RbCdIrI<sub>3</sub>BrCl<sub>2</sub> in P1, no. 1 by DFT-r2SCAN → conduction-band effective mass 1.62 mₑ
La<sub>2</sub>Ga<sub>2</sub>O<sub>2</sub>Se<sub>3</sub>S in Pmc2<sub>1</sub>, no. 26 by DFT-r2SCAN → conduction-band effective mass 0.81 mₑ